First-principles data

In experiments on CrTe (P63/mmc), the ordered moment is 2.45 μB (NiAs type, for Cr). NiAs-type CrTe (space group P63/mmc) was studied in DFT (LDA), where its density of states within about 0.4 eV of the Fermi level equals 0.814 states/eV per atom, its spin polarisation near the Fermi level equals 17.12 % and its largest spin moment on one atom equals 3.067 μB.